[r2SCAN] Nb8W in I4/mmm: shear modulus = 26.3 GPa, Young's modulus = 75.4 GPa, Poisson ratio = 0.43, density = 9.63 g/cm³, hydrostatic bulk modulus = 185 GPa, universal anisotropy index = 3.5
[r2SCAN+U] Ca2FePdO6 in C2/m: shear modulus = 47.9 GPa, Young's modulus = 131 GPa, Poisson ratio = 0.36, density = 5.00 g/cm³, hydrostatic bulk modulus = 156 GPa, universal anisotropy index = 1.1
[r2SCAN+rVV10] CuGa2(SeO3)4 in P2_1/c: shear modulus = 19.3 GPa, Young's modulus = 47.8 GPa, Poisson ratio = 0.23, density = 4.61 g/cm³, hydrostatic bulk modulus = 28.6 GPa, universal anisotropy index = 0.46
[r2SCAN] W2Mn3Fe in P6_3/mmc: shear modulus = 130 GPa, Young's modulus = 313 GPa, Poisson ratio = 0.21, density = 12.5 g/cm³, hydrostatic bulk modulus = 177 GPa, universal anisotropy index = 0.03
[r2SCAN+rVV10] Pt3Se4 in R-3m: shear modulus = 35.6 GPa, Young's modulus = 91.0 GPa, Poisson ratio = 0.28, density = 10.7 g/cm³, hydrostatic bulk modulus = 57.3 GPa, universal anisotropy index = 1.8
[r2SCAN+rVV10] Au3NbSe4 in P-43m: shear modulus = 17.5 GPa, Young's modulus = 45.2 GPa, Poisson ratio = 0.29, density = 7.68 g/cm³, hydrostatic bulk modulus = 35.9 GPa, universal anisotropy index = 0.63
[r2SCAN] Li7NbO6 in R3: shear modulus = 62.5 GPa, Young's modulus = 156 GPa, Poisson ratio = 0.25, density = 3.08 g/cm³, hydrostatic bulk modulus = 102 GPa, universal anisotropy index = 0.42
[r2SCAN+U] SrCo3(CO3)4 in R3: shear modulus = 33.4 GPa, Young's modulus = 91.1 GPa, Poisson ratio = 0.37, density = 3.94 g/cm³, hydrostatic bulk modulus = 107 GPa, universal anisotropy index = 2.0
[r2SCAN+rVV10] NdTe2Se in Cmcm: shear modulus = 27.2 GPa, Young's modulus = 68.9 GPa, Poisson ratio = 0.27, density = 6.84 g/cm³, hydrostatic bulk modulus = 43.3 GPa, universal anisotropy index = 2.2
[r2SCAN] Y4As3Se in I4/mmm: shear modulus = 57.7 GPa, Young's modulus = 141 GPa, Poisson ratio = 0.22, density = 5.60 g/cm³, hydrostatic bulk modulus = 83.3 GPa, universal anisotropy index = 0.56
[r2SCAN] Y2Pd4AlGe3 in P-4m2: shear modulus = 37.8 GPa, Young's modulus = 103 GPa, Poisson ratio = 0.36, density = 7.75 g/cm³, hydrostatic bulk modulus = 126 GPa, universal anisotropy index = 0.53
[r2SCAN] C15 ThMg2: shear modulus = 20.7 GPa, Young's modulus = 54.6 GPa, Poisson ratio = 0.32, density = 5.95 g/cm³, hydrostatic bulk modulus = 51.2 GPa, universal anisotropy index = 0.20
[r2SCAN+rVV10] rubidium disulfide in P-62m: shear modulus = 8.3 GPa, Young's modulus = 21.8 GPa, Poisson ratio = 0.31, density = 2.88 g/cm³, hydrostatic bulk modulus = 18.9 GPa, universal anisotropy index = 0.55 [observed: Rb2S2 (phase not stated): density = 2.79 g/cm³]
[r2SCAN] Zr3Ti2Cu3 in Immm: shear modulus = 33.7 GPa, Young's modulus = 92.5 GPa, Poisson ratio = 0.37, density = 6.71 g/cm³, hydrostatic bulk modulus = 118 GPa, universal anisotropy index = 0.71
[r2SCAN] Rb2ZnF5 in P4/mmm: shear modulus = 14.6 GPa, Young's modulus = 36.7 GPa, Poisson ratio = 0.26, density = 3.75 g/cm³, hydrostatic bulk modulus = 23.7 GPa, universal anisotropy index = 1.2
[r2SCAN] copper(II) selenide in F-43m: shear modulus = 11.8 GPa, Young's modulus = 33.7 GPa, Poisson ratio = 0.43, density = 5.88 g/cm³, hydrostatic bulk modulus = 77.7 GPa, universal anisotropy index = 1.7 [observed: CuSe (klockmannite (α), P63/mmc): density = 5.99 g/cm³]
[r2SCAN] La2Mg4PdAg in Amm2: shear modulus = 24.7 GPa, Young's modulus = 64.0 GPa, Poisson ratio = 0.29, density = 4.98 g/cm³, hydrostatic bulk modulus = 51.4 GPa, universal anisotropy index = 1.1
[r2SCAN+rVV10] niobium oxytrifluoride in Aem2: shear modulus = 42.4 GPa, Young's modulus = 101 GPa, Poisson ratio = 0.19, density = 4.32 g/cm³, hydrostatic bulk modulus = 37.3 GPa, universal anisotropy index = 3.2
[r2SCAN+rVV10] C14H12CuN2O8S2 in P-1: shear modulus = 8.7 GPa, Young's modulus = 22.5 GPa, Poisson ratio = 0.29, density = 2.04 g/cm³, hydrostatic bulk modulus = 15.2 GPa, universal anisotropy index = 3.0
[r2SCAN] VAu5 in Cmmm: shear modulus = 33.0 GPa, Young's modulus = 92.1 GPa, Poisson ratio = 0.40, density = 16.6 g/cm³, hydrostatic bulk modulus = 147 GPa, universal anisotropy index = 1.1
[r2SCAN] MgNi2B2 in I4/mmm: shear modulus = 93.9 GPa, Young's modulus = 243 GPa, Poisson ratio = 0.29, density = 5.54 g/cm³, hydrostatic bulk modulus = 194 GPa, universal anisotropy index = 0.47
[r2SCAN] PdZn3 in I4/mmm: shear modulus = 39.0 GPa, Young's modulus = 106 GPa, Poisson ratio = 0.37, density = 9.07 g/cm³, hydrostatic bulk modulus = 132 GPa, universal anisotropy index = 3.0
[r2SCAN] Sc2MgIr4In in P4/mmm: shear modulus = 87.1 GPa, Young's modulus = 225 GPa, Poisson ratio = 0.29, density = 12.9 g/cm³, hydrostatic bulk modulus = 181 GPa, universal anisotropy index = 0.22
[r2SCAN] TiPd8 in I4/mmm: shear modulus = 60.3 GPa, Young's modulus = 163 GPa, Poisson ratio = 0.36, density = 11.2 g/cm³, hydrostatic bulk modulus = 189 GPa, universal anisotropy index = 1.5